Simulation summary

At the HSE06 level, HgZn7S6Te2 in P3m1 (+2% biaxial strain in the (0001) plane) shows a theoretical band gap of 1.05 eV.
According to PET-OMat-S (machine-learned potential), SnPb$_5$SiC in I$\bar{4}$ has a bulk modulus B$_0$ of 39 GPa.
According to Stillinger-Weber (force field), Cd$_5$HgS$_4$Te$_2$ in P1 has a lowest optical-branch frequency at the BZ center (negative for an imaginary mode) of 63.73 cm-1.
At the GLLB-SC level, InAl$_3$P$_4$ in Pmm2 shows a theoretical E$_g$^dir of 2.668 eV.
According to r²SCAN, Ga2InAlS4Se2 in P1, triclinic (+0.8% uniaxial strain along [010]) has a lowest optical-branch frequency at the BZ center (negative for an imaginary mode) of 45.91 cm-1.
At the PET-OMAD-S (machine-learned potential) level, YGa$_3$Al$_2$N$_6$ in P$\bar{4}$m2 (remark: without LO-TO splitting) shows a top zone-centre optical mode of 743 cm-1.
According to PET-OMAD-S (machine-learned potential), SrSc$_3$Zn$_2$ in P4/mmm has an E$_{form}$ of -0.12 eV atom⁻¹.
At the r2SCAN+D3(BJ) level, LaCO in C2/m shows an average high-frequency dielectric constant of 4.339 and a polarization-averaged long-wavelength refractive index of 2.083.
According to PBEsol, LiCuGa$_2$Se$_2$S$_2$ in C2 ((010) in-plane biaxial strain of +2.4%) has a lowest optical-branch frequency at the BZ center (negative for an imaginary mode) of 70.42 cm-1.
According to r²SCAN, MgScCoNi3 in R3m has a ρ of 6.348 g/cm^3, a nearest-neighbor distance averaged over all atoms of 2.518 Å, an a of 4.874 Å, a cell parameter along the c axis of 11.61 Å, a mean nearest-neighbour (NN) distance of nickel for a coordination number of 6 of 2.422 Å and a mean nearest-neighbour (NN) distance of cobalt for a coordination number of 6 of 2.392 Å.
At the PBEsol level, SbInO$_3$ in Pna2$_1$ shows a cell volume per atom of 13.7 Å³/atom.
At the vdW-DF2 level, NaSc2BiO6 in R3 (at 8 GPa) shows a theoretical E$_g$^dir of 1.414 eV.
According to r²SCAN, Ti2HfZn3 in P4/mmm has an E$_{form}$ of -0.23 eV atom⁻¹.
At the HSE06 level, K$_4$ZnNiSe$_4$ in C2/m shows a cell volume per atom of 27.3 Å³/atom.
According to r²SCAN, cubic Cs2AgIrCl6 in Fm-3m, #225 has a cell volume per atom of 26.6 Å³/atom.
According to MACE-MPA-0 (machine-learned potential), Y$_6$BiO$_{12}$ in R$\bar{3}$ ((11$\bar{2}$0) in-plane biaxial strain of -1.5%) has a lowest optical-branch frequency at the BZ center (negative for an imaginary mode) of 107.1 cm-1.
According to SG4, RbKAuAs in P2$_1$/m has a CBM effective mass of 0.32 m_e.
At the PBEsol level, Ti$_2$NiAl$_8$ in P4/mmm shows a lowest optical-branch frequency at the BZ center (negative for an imaginary mode) of 135.2 cm-1, a ρ$_{ph}$(300 K) in the ab plane of 21.71 μΩ·cm, a ρ$_{ph}$(300 K) along c of 43.06 μΩ·cm, a dimensionless electron–phonon coupling λ$_{el}$-ph of 0.375 and a mean free path of electrons at 300 K of 5.922 nm.
According to revTPSS, SnGe$_3$O$_8$ in Immm (remark: doubtful: it includes the strain energy of another functional's geometry) has an E$_{form}$ of -1.68 eV atom⁻¹.
According to HSE06, NiAs-type MgSe in P6$_3$/mmc ((0001) in-plane biaxial strain of +1.5%) has a theoretical band gap of 3.20 eV. As measured, unstrained MgSe (zincblende, F-43m) has a band gap of 4.0 eV.
At the r²SCAN level, Ga$_7$Sb$_5$As$_2$ in R3m (under 1 GPa) shows a cell volume per atom of 26.6 Å³/atom.
According to LDA, La2TlO4F in C2/m (remark: doubtful: it includes the strain energy of another functional's geometry) has an E$_{form}$ of -2.99 eV atom⁻¹.
According to PBEsol, Cs$_2$MgI$_2$Cl$_2$ in I4/mmm (-2.25% [100] uniaxial strain, lateral dimensions fixed) has a strain energy per atom of 2.079 meV per atom and a uniaxial stress (tension positive) of -0.796 GPa.
At the PBEsol level, In$_4$GaPAs$_4$ in Imm2 (uniaxial strain ∥ [010]: -2.4%) (remark: without LO-TO splitting) shows a top zone-centre optical mode of 317 cm-1.